First-principles data

## Ga<sub>2</sub>Cu<sub>2</sub>O<sub>5</sub> in R3m
DFT (PBEsol) results
net magnetic moment: 0.17 μB/atom

## Al<sub>2</sub>NP in Pmn2<sub>1</sub>, +3% biaxial strain in the (001) plane
DFT (PBEsol) results
volume: 15.1 Å³/atom